DFT results

Mn substituting for Cu at the Σ5 (310)[001] symmetric tilt grain boundary in θ-CuAl2 (2.2 at/nm² of solute) was studied in PBEsol + Landauer transport (remark: the same calculation in r2SCAN missed its lab check on pure metals' clean boundaries; may include another fault beside the boundary; the solute hardly binds there; the solute's site lies off the boundary plane; the functionals differ widely on the added resistance; what a magnetic solute adds depends strongly on the functional; the functionals differ on the solute's moment; may not be converged), where its spin-up channel area-specific resistance equals 1.27 fΩ m² and its specific resistance, ↓ spin channel only equals 1.92 fΩ m².